First-principles data

A Zn atom (bonded to 4 O; 3.44 Å from the defect) at an O vacancy holding one H (charge +1; as H on metal; the missing O was bonded to 2 In and 1 Ga; nearest metals Ga at 1.9 Å, In at 2.4 Å, In at 2.9 Å, Zn at 3.3 Å and Zn at 4.0 Å) in a-InGaZnO₄ (low density, 4.75 g/cc) was studied in DFT (r2SCAN) (remark: such values missed their lab check; a learned potential made the glass), where its quadrupole coupling C_Q of ⁶⁷Zn equals -31.2 MHz and its field-gradient asymmetry η equals 0.19.